DFT results

chromium nitride (CrN₂) (#187), (11-20) slab, 9.4-Å-thick slab / TM (remark: doubtful) / net magnetic moment μ 0.2 μ_B/atom
Rb2VCl3F (Immm), (100) surface, 6.3 Å film / r²SCAN (remark: not the ground state) / net magnetic moment μ 0.4 μ_B/atom
intermetallic CoPd₄Al₅(110) surface (#123), 4.2-Å-thick slab / r²SCAN / net magnetic moment μ 0.2 μ_B/atom
intermetallic MnCo₂Al₃ (#123) / HSE12s / net magnetic moment μ 1.0 μ_B/atom
intermetallic RuCoNi₂(11-20) surface (#187), 6.4-Å-thick slab / WC / net magnetic moment μ 0.8 μ_B/atom
MnAu2Zn, (110) film, about 9 Å thick / HSE06 / net magnetic moment μ 1.2 μ_B/atom
intermetallic Fe₈Ir(110) surface (#139), 12.1-Å-thick slab / r²SCAN / net magnetic moment μ 2.6 μ_B/atom
intermetallic Cr₅Ir(110) surface (#123), 4.0-Å-thick slab / SOGGA / net magnetic moment μ 0.0 μ_B/atom
Sn2NiF6 (P-3), sheet, 1 layer / rVV10 / net magnetic moment μ 0.2 μ_B/atom
FeCoNi2 (P-3m1) / optB88-vdW / net magnetic moment μ 1.4 μ_B/atom
intermetallic Ti₃IrCo₂(10-10) surface (#164), 3.7-Å-thick slab / r²SCAN (remark: doubtful) / net magnetic moment μ 0.0 μ_B/atom
intermetallic CoNiCu₃ (#44) / r2SCAN+rVV10 / net magnetic moment μ 0.5 μ_B/atom